First-principles data

crystal  symmetry  method  unit-cell edge length a [Å]  b [Å]  c-axis lattice parameter [Å]  calculated density [g/cm3]  average nearest-neighbor distance [Å]  conventional-cell β [degrees]
CaAgGa4  C2/m, monoclinic  DFT (r2SCAN)  9.675  6.217  8.131  5.991  2.654  104.6
V6Mo2Mn  C2/m, monoclinic  DFT (r2SCAN)  8.786  4.317  7.689  7.626  2.517  124.4